crystal  space group  method  remark  result
BaSrMgSi2O7  P21  r²SCAN  signs depend on the cell's orientation  EO coefficient r12 -0.10 pm/V; EO coefficient r61 0.02 pm/V
Tl₃PO₄ (thallium(I) orthophosphate)  P6₃  r²SCAN  signs depend on the cell's orientation  EO coefficient r33 8.58 pm/V; EO coefficient r51 -1.20 pm/V; EO coefficient r13 -0.43 pm/V; EO coefficient r41 -0.23 pm/V